compound  space group  system  method  remark  energy of substitution [eV]
monoclinic CuTl2AsO4  P21, no. 4  point defect Sb_As, 1 out of 4  HSE06 hybrid DFT  doubtful: two programs disagree under PBEsol  1.20
Cr3Si-type AlNb3  -  point defect Mo_Nb, 1 out of 24  r2SCAN meta-GGA  -  -0.01
monoclinic Bi2SnBa2  Cc, no. 9  point defect Sr_Ba (7-fold site), 1 out of 12  r2SCAN meta-GGA  -  0.30
Y3Pt2Si3  Cmcm  As substituting for Si (9-fold site), 1 in 18  r2SCAN meta-GGA  -  -0.74
AlP  P42/mnm  S substituting for P, 1 in 32  PET-OMAD-S (machine-learned potential)  -  -0.90
hexagonal RhY2Si3  P63/mmc, no. 194  point defect Lu_Y (next to 12 Si), 1 out of 8  GGA-PBEsol  -  0.32
hexagonal TiZnO3  -  point defect Y_Ti, 1 out of 8  MACE-MPA-0 (machine-learned potential)  -  1.36
rhombohedral Rh4SiP  R-3m, no. 166  point defect Cl_P, 1 out of 4  OFR2  doubtful: it includes the strain energy of another functional's geometry  4.36
cubic Cr3Si  Pm-3n, no. 223  point defect In_Si, 1 out of 8  r2SCAN meta-GGA  -  3.49
orthorhombic Ga4In4As3Sb5  Pmm2, no. 25  point defect S_As (site 3 of 3), 1 out of 6  HSE06 hybrid DFT  doubtful  0.27
tetragonal Al3NiTi12  P4/mmm, no. 123  point defect Ge_Al (site 2 of 2), 1 out of 6  HSE06 hybrid DFT  -  -0.70
tetragonal CuAgAuPd  P4mm, no. 99  point defect Zn_Au, 1 out of 8  GGA-PBEsol  -  -0.29
PdNi2B  Cmcm  Cl substituting for B, 1 in 6  r²SCAN+SOC  doubtful: it includes the strain energy of another functional's geometry  2.88
A15 IrNb3  -  bismuth incorporated on the iridium sublattice, site fraction 1/8  HSE06 hybrid DFT  doubtful: it includes the strain energy of another functional's geometry  3.05
trigonal Ni3PtSi5  P3m1, no. 156  point defect Ga_Si (site 5 of 5), 1 out of 20  r²SCAN+SOC  -  0.21
ZrTi2Te6  P-31m  In substituting for Ti, 1 in 6  r²SCAN+rVV10  -  2.23